At the GGA-PBEsol level, CuAg3Al4O8 (R-3m) shows an orientationally averaged electronic relative permittivity ε_r,∞ of 5.943 and a static refractive index n(0) averaged over directions of 2.438.
At the GGA-PBEsol level, CsRb3Pd2Se4 (Cm) shows an orientationally averaged electronic relative permittivity ε_r,∞ of 6.520 and a static refractive index n(0) averaged over directions of 2.554.
According to GGA-PBEsol, AlSiS3 (P-31m) has an orientationally averaged electronic relative permittivity ε_r,∞ of 7.080 and a static refractive index n(0) averaged over directions of 2.661.
At the N12 level, La₂Hf₂O₅Se₂ (#139) shows an orientationally averaged electronic relative permittivity ε_r,∞ of 5.731 and a static refractive index n(0) averaged over directions of 2.394.
According to HLE16, YAlNb₂O₈ (#5) has an orientationally averaged electronic relative permittivity ε_r,∞ of 5.289 and a static refractive index n(0) averaged over directions of 2.300.
According to GGA-PBEsol, YScTi2O7 (C2) has an orientationally averaged electronic relative permittivity ε_r,∞ of 4.462 and a static refractive index n(0) averaged over directions of 2.112.
At the GGA-PBEsol level, ordered SnGe₀.₅Si₁.₅N₄ (#9) shows an orientationally averaged electronic relative permittivity ε_r,∞ of 5.116 and a static refractive index n(0) averaged over directions of 2.262.
At the GGA-PBEsol level, ordered Ga₀.₂₅Al₀.₇₅As₀.₅Sb₀.₅ (#6) (remark: doubtful) shows an orientationally averaged electronic relative permittivity ε_r,∞ of 12.39 and a static refractive index n(0) averaged over directions of 3.520.
At the GGA-PBEsol level, NaLi3H4Se4 (P2) shows an orientationally averaged electronic relative permittivity ε_r,∞ of 3.538 and a static refractive index n(0) averaged over directions of 1.881.
At the GGA-PBEsol level, Ca3Y3P3Te2S (Cm) (remark: doubtful) shows an orientationally averaged electronic relative permittivity ε_r,∞ of 10.15 and a static refractive index n(0) averaged over directions of 3.187.
At the SG4 level, MgSnZn₂O₄ (#8) shows an orientationally averaged electronic relative permittivity ε_r,∞ of 5.660 and a static refractive index n(0) averaged over directions of 2.379.
According to GGA-PBEsol, ordered BaZr₀.₅Ti₀.₅O₃ (#225) has an orientationally averaged electronic relative permittivity ε_r,∞ of 5.685, a static refractive index n(0) averaged over directions of 2.384 and a birefringence Δn (n_e − n_o) of 0.000.